formula & space group & case & functional & E$_{vac}$ − E$_F$ [eV] \\
\hline
orthorhombic Cu$_3$Zn & #47 & (110) face, 4.2 Å film & PBEsol & 4.72 \\